tantalum disulphide, two-dimensional structure, two layers, parallel, S over Ta by LDA (VWN) → DOS within ~0.2 eV of EF 0.496 states/eV per atom
Co-Pt-Cu compound Co2PtCu in P2/m, No. 10 by EAM (force field) → shear modulus (VRH average) 53.64 GPa, Young's modulus (Voigt–Reuss–Hill average) 146.4 GPa, highest Gamma-point phonon wavenumber of the calculated cell 283.8 cm^-1, Poisson's ratio (Voigt–Reuss–Hill average) 0.365, polycrystalline longitudinal sound velocity 4.380 km/s, shear sound speed (polycrystalline) 2.018 km/s